According to an independent-particle absorption spectrum (r2SCAN, shifted to HSE06's gap), lead titanium oxide (PbTi₂O₆) [Pbcn, no. 60] has a calculated energy of the absorption threshold above the fundamental gap of 0.19 eV, a birefringence at a wavelength of 589 nm of 0.129 and a refractive index at 589 nm of 2.50. At the r2SCAN+U level, Mg8V5O16 [Cm] shows a calculated Kane energy at the minimum direct band gap of 0.00 eV, a calculated energy of the absorption threshold above the fundamental gap of 0.07 eV, a birefringence at a wavelength of 589 nm of 0.291 and a refractive index at 589 nm of 2.01.